We ran DFT-r2SCAN on ordered La2AsTe0.5S0.5 in Imma and found that its density of states within about 0.4 eV of the Fermi energy is 0.402 states/eV per atom.
We ran BEEF-vdW on a neutral interstitial hydrogen atom (H_i) in IrPt3 in Pm-3m (simulation box of 32 atoms) and found that its density of states within about 0.4 eV of the Fermi energy is 1.389 states/eV per atom.
When substitutional silicon on the aluminum site (SiAl) (next to 1 Ir, 1 Ni and 6 Rh) in IrRh2Ni2Al5 in R3m (x_Si = 20%) is calculated with BLYP, the density of states within about 0.4 eV of the Fermi energy is 0.352 states/eV per atom.
We ran MGGAC on Mg4Au3Ge in C2/m and found that its density of states within about 0.4 eV of the Fermi energy is 0.260 states/eV per atom.
When P substituting for C (next to 3 Ta and 3 Ti) in TaTi2C3 in P-3m1 (1 in 12) is calculated with r2SCAN+SOC, the density of states within about 0.4 eV of the Fermi energy is 0.247 states/eV per atom.
We ran r2SCAN+rVV10+SOC on substitutional germanium on the aluminum site (GeAl) in Heusler NbRu2Al (1/8 substitution) and found that its density of states within about 0.4 eV of the Fermi energy is 0.294 states/eV per atom.
When MgSc2Pd3 in P4/mmm is calculated with DFT-r2SCAN, the density of states within about 0.4 eV of the Fermi energy is 0.498 states/eV per atom.
When Pd3In in Pm-3m is calculated with AM05, the density of states within about 0.4 eV of the Fermi energy is 0.778 states/eV per atom.
When Y2PdCuAl4 in Amm2 is calculated with DFT-PBEsol, the density of states within about 0.4 eV of the Fermi energy is 0.354 states/eV per atom.
We ran r2SCAN+SOC on SrAu2Ag2 in I4/mmm and found that its density of states within about 0.4 eV of the Fermi energy is 0.327 states/eV per atom.
We ran DFT-PBEsol on Mn2FeAl3 in P4/mmm and found that its density of states within about 0.4 eV of the Fermi energy is 0.872 states/eV per atom, its spin polarization ratio near the Fermi energy is -37.87 % and its highest spin moment of any atom is 2.046 μB.
We ran DFT-PBEsol on Sc2Pd2Ga in Immm and found that its density of states within about 0.4 eV of the Fermi energy is 0.706 states/eV per atom.
We ran r2SCAN+SOC on YAuSi in P-6m2 and found that its density of states within about 0.4 eV of the Fermi energy is 0.493 states/eV per atom.
We ran DFT-PBEsol on BaZnGe3 in I4mm and found that its density of states within about 0.4 eV of the Fermi energy is 0.319 states/eV per atom.
When AgAl7 in R-3m is calculated with HSEsol, the density of states within about 0.4 eV of the Fermi energy is 0.312 states/eV per atom.
We ran DFT-r2SCAN on a neutral vacant tungsten site (VW) (site 2 of 2) in TiWN2 in P3m1 (simulation box of 32 atoms) and found that its density of states within about 0.4 eV of the Fermi energy is 0.518 states/eV per atom.
We ran HISS on a neutral vacant germanium site (VGe) (site 1 of 2) in Y2Ge in P31m (simulation box of 27 atoms) and found that its density of states within about 0.4 eV of the Fermi energy is 0.867 states/eV per atom.
When substitutional oxygen on the sulfur site (OS) in TaS2 in R-3m (x_O = 5.56%) is calculated with r2SCAN+D3(BJ) (remark: doubtful: a reported test of magnetic order or of stability may not show what is said of it), the density of states within about 0.4 eV of the Fermi energy is 0.356 states/eV per atom.
We ran DFT-r2SCAN on Co4AsSb3 in Pmm2 and found that its density of states within about 0.4 eV of the Fermi energy is 0.634 states/eV per atom.
We ran DFT-HSE06 on Ni substituting for Ag in PtAg3 in Pm-3m (1 in 24) and found that its density of states within about 0.4 eV of the Fermi energy is 0.237 states/eV per atom, its spin polarization ratio near the Fermi energy is -2.94 %, its net spin magnetic moment per cell is 1.141 μB and its highest spin moment of any atom is 1.012 μB.
When a neutral vacant magnesium site (VMg) (12-fold site) in Mg2ZrRh in P4mm (simulation box of 32 atoms) is calculated with DFT-HSE06, the density of states within about 0.4 eV of the Fermi energy is 0.456 states/eV per atom.
We ran HISS on Al substituting for Pt in Ti3Rh2Pt2 in C2/m (1 in 8) and found that its density of states within about 0.4 eV of the Fermi energy is 0.423 states/eV per atom.
We ran optB86b-vdW on substitutional magnesium on the silicon site (MgSi) in B27 TiSi (x_Mg = 6.25%) and found that its density of states within about 0.4 eV of the Fermi energy is 0.490 states/eV per atom.
When LaGa2Ge2 in P-3m1 is calculated with DFT-HSE06, the density of states within about 0.4 eV of the Fermi energy is 0.274 states/eV per atom.
When substitutional gallium on the zinc site (GaZn) in ZnInSn in F-43m (1/8 substitution) is calculated with DFT-HSE06, the density of states within about 0.4 eV of the Fermi energy is 0.413 states/eV per atom.
We ran BLYP on a neutral interstitial oxygen atom (O_i) in CaSn2Sb in P4/mmm (simulation box of 32 atoms) and found that its density of states within about 0.4 eV of the Fermi energy is 0.470 states/eV per atom.
We ran DFT (LDA) on a neutral vacant indium site (VIn) in Y5InAl2 in Fmmm (simulation box of 32 atoms) and found that its density of states within about 0.4 eV of the Fermi energy is 1.270 states/eV per atom.
We ran DFT-PBEsol on a neutral vacant hafnium site (VHf) in Hf4Ru7Si6 in Im-3m (simulation box of 34 atoms) and found that its density of states within about 0.4 eV of the Fermi energy is 0.715 states/eV per atom.
We ran DFT-r2SCAN on a neutral vacant zinc site (VZn) (site 1 of 3) in ordered CaZn2Ge0.5Si1.5 in P-4m2 (simulation box of 30 atoms) and found that its density of states within about 0.4 eV of the Fermi energy is 0.232 states/eV per atom.
We ran DFT-PBEsol on Ta4W3Mo4 in C2/m and found that its density of states within about 0.4 eV of the Fermi energy is 0.532 states/eV per atom.
We ran DFT-PBEsol on Te substituting for Se (3-fold site) in SrMo6Se8 in R-3 (1 in 16) and found that its density of states within about 0.4 eV of the Fermi energy is 0.408 states/eV per atom.
We ran HSE03 on neutral interstitial nickel (Ni_i) in Ni5GaSe8 in I-4m2 (simulation box of 28 atoms) and found that its density of states within about 0.4 eV of the Fermi energy is 0.521 states/eV per atom.